| compound | symmetry | case | expt. | method | remark | result |
|---|---|---|---|---|---|---|
| ScMnAlS4 | #74 | neutral Sc antisite on the Mn site (Sc_Mn), simulation box of 28 atoms | - | r2SCAN+rVV10 | doubtful: the moment doesn't fit the electron count, so bands are partly filled on this k-mesh | total spin moment ms of the cell 4.845 μ_B; largest local magnetic moment (spin contribution) 4.419 μ_B |
| SnSb3 | #166 | - | - | PBEsol | - | V/N 29.0 Å3/atom |
| LaAuGa2Al4 | #123 | - | - | MS0 | - | average DOS within approximately ±0.4 eV of the Fermi level 0.246 states/eV per atom |
| Ta4Cr | I4/m | (100) surface, 7.2 Å film | - | r2SCAN | - | specific surface energy 3.11 J m-2 |
| YScO3 | #62 | La on the Y site (La_Y), substitution level 1/8 | YScO3 (amorphous): band gap 6.0 eV (film) | r2SCAN+rVV10 | - | calculated largest gap near EF 4.944 eV; calculated electronic gap between occupied and empty levels 4.944 eV |
| Bi2OS2 | #72 | Mg on the Bi site (Mg_Bi), substitution level 1/12 | - | LDA | doubtful: it includes the strain energy of another functional's geometry | substitutional energy -1.22 eV |
| Ca3Hg2As2P2 | #8 | - | - | r2SCAN | - | enthalpy of formation -0.82 eV per atom |
| ordered Ir3Sn0.75Ge0.25 | #111 | - | - | r2SCAN-L | - | average DOS within approximately ±0.4 eV of the Fermi level 0.707 states/eV per atom |